1. B4O12Sr2TiZr (P-1), gap: own, wavelength: 589, thickness: 500: r2SCAN meta-GGA theoretical offset of the absorption edge above Eg 0.06 eV, theoretical Kane parameter Ep for the transition across the lowest direct bandgap 0.00 eV, optical constant n at 589 nm 1.96, refractive-index anisotropy at 589 nm 0.123
2. Al6Au5HgLiMg11O24 (P-1): an independent-particle absorption spectrum (r2SCAN, shifted to HSE06's gap) theoretical offset of the absorption edge above Eg 0.07 eV, refractive-index anisotropy at 589 nm 0.439, optical constant n at 589 nm 2.40
3. As11Si2 (P2/m), gap: HSE06, wavelength: 589, thickness: 500: an independent-particle absorption spectrum (r2SCAN, shifted to HSE06's gap) theoretical offset of the absorption edge above Eg 0.07 eV, optical constant n at 589 nm 4.10, refractive-index anisotropy at 589 nm 0.851
4. GaAl3Te6 (gallium aluminum telluride) (Pm), gap: HSE06, wavelength: 589, thickness: 500: an independent-particle absorption spectrum (r2SCAN, shifted to HSE06's gap) theoretical offset of the absorption edge above Eg 0.32 eV, optical constant n at 589 nm 3.01, refractive-index anisotropy at 589 nm 0.195
5. GaN5 (Cm): an independent-particle absorption spectrum (r2SCAN, shifted to HSE06's gap) theoretical offset of the absorption edge above Eg 0.27 eV, refractive-index anisotropy at 589 nm 0.322, optical constant n at 589 nm 1.82
6. Al3NbO6 (P63/mmc): an independent-particle absorption spectrum (r2SCAN+rVV10, shifted to HSE06's gap) theoretical offset of the absorption edge above Eg 0.34 eV, refractive-index anisotropy at 589 nm 0.787, optical constant n at 589 nm 2.46
7. CaNb2O4 (calcium niobium oxide) (Pbcm): an independent-particle absorption spectrum (r2SCAN+rVV10, shifted to HSE06's gap) theoretical offset of the absorption edge above Eg 0.22 eV, refractive-index anisotropy at 589 nm 1.270, optical constant n at 589 nm 3.10
8. KUS3 (Pnma): an independent-particle absorption spectrum (r2SCAN, shifted to HSE06's gap) theoretical offset of the absorption edge above Eg 0.02 eV, refractive-index anisotropy at 589 nm 0.123, optical constant n at 589 nm 3.09
9. Na3Nb3MoTe8 (P63/mmc): an independent-particle absorption spectrum (r2SCAN+rVV10, shifted to HSE06's gap) theoretical offset of the absorption edge above Eg 0.16 eV, refractive-index anisotropy at 589 nm 0.438, optical constant n at 589 nm 3.57
10. CsZr2Ti3NbO13 (P-1), gap: HSE06, wavelength: 589, thickness: 500: an independent-particle absorption spectrum (r2SCAN, shifted to HSE06's gap) theoretical offset of the absorption edge above Eg 0.14 eV, optical constant n at 589 nm 1.90, refractive-index anisotropy at 589 nm 0.192
11. Y2Zr3Pt6Sb6 (yttrium zirconium platinum antimonide) (Cm): an independent-particle absorption spectrum (r2SCAN, shifted to HSE06's gap) theoretical offset of the absorption edge above Eg 0.48 eV, refractive-index anisotropy at 589 nm 0.562, optical constant n at 589 nm 4.73
12. BiInO3 (Pna21), gap: HSE06, wavelength: 589, thickness: 500: an independent-particle absorption spectrum (r2SCAN, shifted to HSE06's gap) theoretical offset of the absorption edge above Eg 0.14 eV, optical constant n at 589 nm 2.34, refractive-index anisotropy at 589 nm 0.074
13. Cu12Ti5O16 (copper titanium oxide) (I23): an independent-particle absorption spectrum (r2SCAN, shifted to HSE06's gap) theoretical offset of the absorption edge above Eg 0.22 eV, refractive-index anisotropy at 589 nm 0.000, optical constant n at 589 nm 1.95
14. AsS4Sc (P-1): an independent-particle absorption spectrum (r2SCAN, shifted to HSE06's gap) theoretical offset of the absorption edge above Eg 0.19 eV
15. Bi2GeS4 (R-3m): an independent-particle absorption spectrum (r2SCAN, shifted to HSE06+D3's gap) theoretical offset of the absorption edge above Eg 0.50 eV
16. Tl4CdNb2O8 (P-1): an independent-particle absorption spectrum (r2SCAN, shifted to HSE06's gap) theoretical offset of the absorption edge above Eg 0.14 eV, refractive-index anisotropy at 589 nm 0.027, optical constant n at 589 nm 2.18
17. AsBa2PrS2 (I4/mmm): an independent-particle absorption spectrum (r2SCAN+rVV10, shifted to HSE06's gap) (remark: 4f levels left out) theoretical offset of the absorption edge above Eg 0.06 eV, refractive-index anisotropy at 589 nm 0.175, optical constant n at 589 nm 2.75
18. TiVO3 (R-3), gap: own, wavelength: 589, thickness: 500: r2SCAN+U theoretical offset of the absorption edge above Eg 0.20 eV, optical constant n at 589 nm 1.84, refractive-index anisotropy at 589 nm 1.286
19. NaNbO2 (sodium niobium oxide) (P6_3/mmc): an independent-particle absorption spectrum (r2SCAN, shifted to HSE06's gap) theoretical offset of the absorption edge above Eg 0.11 eV, refractive-index anisotropy at 589 nm 1.365, optical constant n at 589 nm 3.06
20. Zn9Ga4Te11 (zinc gallium telluride) (Pm): an independent-particle absorption spectrum (r2SCAN+rVV10, shifted to HSE06's gap) theoretical offset of the absorption edge above Eg 0.24 eV, refractive-index anisotropy at 589 nm 0.160, optical constant n at 589 nm 3.33
21. RbKZrTe3 (rubidium potassium zirconium telluride) (C2/m): an independent-particle absorption spectrum (r2SCAN+rVV10, shifted to HSE06's gap) theoretical offset of the absorption edge above Eg 0.24 eV, refractive-index anisotropy at 589 nm 1.277, optical constant n at 589 nm 4.14
22. Lu2ZnS4 (lutetium zinc sulfide) (P6_3mc), gap: HSE06, wavelength: 400, thickness: 500: an independent-particle absorption spectrum (r2SCAN, shifted to HSE06's gap) theoretical offset of the absorption edge above Eg 1.20 eV, optical constant n at 400 nm 2.73, refractive-index anisotropy at 400 nm 0.037
23. In2PTe (P-3m1): an independent-particle absorption spectrum (r2SCAN+rVV10, shifted to HSE06's gap) theoretical offset of the absorption edge above Eg 0.26 eV, refractive-index anisotropy at 589 nm 0.600, optical constant n at 589 nm 3.83
24. Cl2MoO2 (C2/m): an independent-particle absorption spectrum (r2SCAN, shifted to HSE06's gap) theoretical offset of the absorption edge above Eg 0.53 eV, refractive-index anisotropy at 589 nm 0.355, optical constant n at 589 nm 2.26